When CsAgPmCl5 in C2/c is calculated with r²SCAN+rVV10 (remark: 4f levels left out), the calculated band gap is 3.66 eV. We ran HSE06 on C10H4Cl2N2S in P-1 and found that its calculated band gap is 2.18 eV. When PaOBr2 in R3m is calculated with HSE06, the calculated band gap is 1.88 eV. We ran HSE06 on thallium tungstate (Tl2WO4) in P-3m1 and found that its calculated band gap is 4.19 eV.